DFT results

According to HSE06-D3(BJ)//r²SCAN+rVV10, an inhibitor layer of hexafluoroacetylacetone (enol) (bound by Hhfac + OH* → C5HO2F6* + H2O) on amorphous HfO₂ with 6.7 OH/nm² (1.19 nm² cell) (remark: r2SCAN+rVV10 missed its lab check on layers' densities and losses; one patch of a glass that a learned potential made) has a reaction energy per added molecule (from 0 to 0.8 per nm²) of -0.87 eV, a reaction energy per added molecule (from 0.8 to 1.7 per nm²) of -0.80 eV, a reaction energy per added molecule (from 1.7 to 2.5 per nm²) of -0.42 eV and a reaction energy per added molecule (from 2.5 to 3.3 per nm²) of 0.84 eV.

According to r²SCAN+rVV10 on rev-vdW-DF2 geometries, an ordered monolayer of the carboxylic acid C13H26O2 (R-COOH → RCOO* + ½ H2, R = dodecyl) on adsorbate-free W(110) surface (remark: not checked against measurements; a small difference, which magnifies errors; at one density or more, a carboxylate has bent over, and binds through its carbon too; at one density or more, a packing with broken molecules is lower, so the layer may not last) has a reaction energy per added molecule (on going from 3.54 to 4.04 per nm², negative if favourable) of -1.8 eV.

According to optB88-vdW on rev-vdW-DF2 geometries, an ordered monolayer of the phosphonic acid C11H23O3P (R-PO(OH)2 → RPO3H* + ½ H2, R = undec-10-enyl) on adsorbate-free Mo(110) surface (remark: not checked against measurements; a small difference, which magnifies errors) has a reaction energy per added molecule (on going from 3.58 to 4.09 per nm², negative if favourable) of -4.4 eV and a reaction energy per added molecule (on going from 4.09 to 4.77 per nm², negative if favourable) of -5.2 eV.

At the optB88-vdW//r²SCAN+rVV10 level, an inhibitor layer of (dimethylamino)trimethylsilane (bound by SiMe3(NMe2) + H* → SiC3H9* + C2H7N) on hydroxylated wurtzite ZnO(0001) (5.6 bridging OH/nm²) (1.44 nm² cell) (remark: r2SCAN+rVV10 missed its lab check on layers' densities and losses; this layer may not form) shows a reaction energy per added molecule (from 0 to 0.7 per nm²) of -1.02 eV, a reaction energy per added molecule (from 0.7 to 1.4 per nm²) of -1.10 eV, a reaction energy per added molecule (from 1.4 to 2.1 per nm²) of -1.21 eV, a reaction energy per added molecule (from 2.1 to 2.8 per nm²) of -1.30 eV and a reaction energy per added molecule (from 2.8 to 3.5 per nm²) of 0.74 eV.

At the BEEF-vdW on rev-vdW-DF2 geometries level, an ordered monolayer of the phosphonic acid C4H11O3P (R-PO(OH)2 → RPO3H* + ½ H2, R = butyl) on bare Ru(0001) (remark: not checked against measurements; a small difference, which magnifies errors) shows a reaction energy per added molecule (on going from 3.17 to 3.97 per nm², negative if favourable) of -1.8 eV and a reaction energy per added molecule (on going from 3.97 to 4.54 per nm², negative if favourable) of -1.3 eV.

According to optB88-vdW//r²SCAN+rVV10, an inhibitor layer of butanethiol (bound by BuSH → C4H9S* + ½ H2) on Pt(111) (clean surface) (1.67 nm² cell) (remark: r2SCAN+rVV10 missed its lab check on layers' densities and losses) has a reaction energy per added molecule (from 4.2 to 4.8 per nm²) of -0.78 eV, a reaction energy per added molecule (from 4.8 to 5.4 per nm²) of -0.84 eV and a reaction energy per added molecule (from 5.4 to 6 per nm²) of -0.31 eV.

According to rev-vdW-DF2, an ordered monolayer of the silanetriol C2H8O3Si (O-H* + R-Si(OH)3 → O-Si(OH)2R* + H2O, R = ethyl) on (101) face of α-cristobalite (SiO₂) bearing 4.9 single silanol groups per square nanometre (remark: not checked against measurements; the silanes aren't cross-linked; a small difference, which magnifies errors) has a reaction energy per added molecule (on going from 2.45 to 4.90 per nm², negative if favourable) of -0.7 eV.

According to rev-vdW-DF2, an ordered monolayer of the phosphonic acid C11H23O3P (R-PO(OH)2 → RPO3H* + H*, R = undec-10-enyl, H* on a surface anion) on adsorbate-free α-Al₂O₃(0001) (remark: not checked against measurements; a small difference, which magnifies errors; at one density or more, protons moved, so the layer isn't quite the equation's product; at one density or more, includes a rearrangement of the surface) has a reaction energy per added molecule (on going from 2.56 to 3.41 per nm², negative if favourable) of -2.3 eV and a reaction energy per added molecule (on going from 3.41 to 5.11 per nm², negative if favourable) of -3.9 eV.

At the r²SCAN+rVV10 level, an inhibitor layer of trichloro(propyl)silane (bound by Si(nPr)Cl3 → SiC3H7Cl2* + Cl*) on Cu(111) (clean surface) (1.48 nm² cell) (remark: this method missed its lab check on layers' densities and losses) shows a reaction energy per added molecule (from 0 to 0.7 per nm²) of -1.51 eV, a reaction energy per added molecule (from 0.7 to 1.3 per nm²) of -1.68 eV, a reaction energy per added molecule (from 1.3 to 2 per nm²) of -1.65 eV and a reaction energy per added molecule (from 2 to 2.7 per nm²) of -0.25 eV.

According to optB88-vdW//r²SCAN+rVV10, an inhibitor layer of hexafluoroacetylacetone (enol) (bound by Hhfac → C5HO2F6* + ½ H2) on clean TiN (100) facet (1.78 nm² cell) (remark: r2SCAN+rVV10 missed its lab check on layers' densities and losses; its electronic state is in doubt; the full layer is bonded otherwise than a lone molecule) has a reaction energy per added molecule (from 2.2 to 2.8 per nm²) of -2.02 eV and a reaction energy per added molecule (from 2.8 to 3.4 per nm²) of 0.10 eV.

According to rev-vdW-DF2, an ordered monolayer of the thiol C18H38S (R-SH → RS* + H*, R = octadecyl, H* on a surface anion) on bare rutile SnO2(110) (remark: not checked against measurements; sensitive to the slab's thickness; a small difference, which magnifies errors) has a reaction energy per added molecule (on going from 2.33 to 3.11 per nm², negative if favourable) of -2.8 eV.

At the rev-vdW-DF2//r²SCAN+rVV10 level, an inhibitor layer of butanethiol (bound by BuSH → C4H9S* + H*) on bare Si-Co-Si-terminated CoSi₂(111) surface (1.10 nm² cell) (remark: r2SCAN+rVV10 missed its lab check on layers' densities and losses) shows a reaction energy per added molecule (from 0 to 0.9 per nm²) of -2.06 eV, a reaction energy per added molecule (from 0.9 to 1.8 per nm²) of -2.07 eV, a reaction energy per added molecule (from 1.8 to 2.7 per nm²) of -1.90 eV, a reaction energy per added molecule (from 2.7 to 3.6 per nm²) of -1.45 eV and a reaction energy per added molecule (from 3.6 to 4.6 per nm²) of -1.03 eV.

According to rev-vdW-DF2, an ordered monolayer of the phosphonic acid C8H19O3P (R-PO(OH)2 → RPO3H* + H*, R = octyl, H* on a surface anion) on clean TiO₂ anatase (101) (remark: not checked against measurements; a small difference, which magnifies errors; at one density or more, protons moved, so the layer isn't quite the equation's product) has a reaction energy per added molecule (on going from 3.45 to 5.17 per nm², negative if favourable) of -1.9 eV.

At the optB88-vdW//r²SCAN+rVV10 level, an inhibitor layer of 1-octanethiol (bound by OctSH + NH2* → C8H17S* + NH3) on amorphous Si₃N₄ with surface densities of 4.3 NH₂ and 4.3 NH per nm² (1.16 nm² cell) (remark: r2SCAN+rVV10 missed its lab check on layers' densities and losses; one patch of a glass that a learned potential made; the slab has a lower form; this layer may not form) shows a reaction energy per added molecule (from 0 to 0.9 per nm²) of -0.92 eV, a reaction energy per added molecule (from 0.9 to 1.7 per nm²) of -0.92 eV, a reaction energy per added molecule (from 1.7 to 2.6 per nm²) of -0.61 eV, a reaction energy per added molecule (from 2.6 to 3.4 per nm²) of -0.57 eV and a reaction energy per added molecule (from 3.4 to 4.3 per nm²) of -0.09 eV.

At the rev-vdW-DF2 level, an ordered monolayer of the alkene C8H7F9 (Si-H* + R-CH=CH2 → Si-CH2CH2R*, R = 1H,1H,2H,2H-perfluorohexyl) on Si(100)-(2×1), with one H on each dimer atom (remark: not checked against measurements; a small difference, which magnifies errors) shows a reaction energy per added molecule (on going from 2.26 to 3.38 per nm², negative if favourable) of -1.8 eV.

According to HSE06-D3(BJ)//r²SCAN+rVV10, an inhibitor layer of aniline (bound by aniline + OH* → C6H6N* + H2O) on hydroxylated hexagonal La2O3(0001), with 10.0 OH per nm² (1.20 nm² cell) (remark: r2SCAN+rVV10 missed its lab check on layers' densities and losses; sensitive to the site; the slab has a lower form) has a reaction energy per added molecule (from 0 to 0.8 per nm²) of -0.07 eV, a reaction energy per added molecule (from 0.8 to 1.7 per nm²) of 0.12 eV and a reaction energy per added molecule (from 1.7 to 2.5 per nm²) of 0.03 eV.

According to r²SCAN+rVV10 on rev-vdW-DF2 geometries, an ordered monolayer of the sulfonic acid C12H26O3S (R-SO3H → RSO3* + H*, R = dodecyl, H* on a surface anion) on unfunctionalized Cu₂O(111) (remark: not checked against measurements; a non-stoichiometric surface may be more stable; a small difference, which magnifies errors; at one density or more, not every molecule is bonded to the surface; at one density or more, protons moved, so the layer isn't quite the equation's product; at one density or more, includes a rearrangement of the surface) has a reaction energy per added molecule (on going from 3.23 to 4.84 per nm², negative if favourable) of -1.8 eV.

According to r²SCAN+rVV10, an inhibitor layer of acetic acid (bound by AcOH + OH* → C2H3O2* + H2O) on disordered RuO2 layer on Ru(0001), with 3.8 OH per nm² (a model of ruthenium's native oxide) (1.57 nm² cell) (remark: this method missed its lab check on layers' densities and losses; one patch of a glass that a learned potential made; sensitive to the site) has a reaction energy per added molecule (from 0 to 0.6 per nm²) of -1.12 eV, a reaction energy per added molecule (from 0.6 to 1.3 per nm²) of -0.46 eV and a reaction energy per added molecule (from 3.2 to 3.8 per nm²) of -0.12 eV.

At the BEEF-vdW on rev-vdW-DF2 geometries level, an ordered monolayer of the phosphonic acid C11H23O3P (R-PO(OH)2 → RPO3H* + ½ H2, R = undec-10-enyl) on bare Co(0001) (remark: not checked against measurements; a small difference, which magnifies errors) shows a reaction energy per added molecule (on going from 3.17 to 3.81 per nm², negative if favourable) of -0.9 eV and a reaction energy per added molecule (on going from 3.81 to 4.76 per nm², negative if favourable) of -3.3 eV.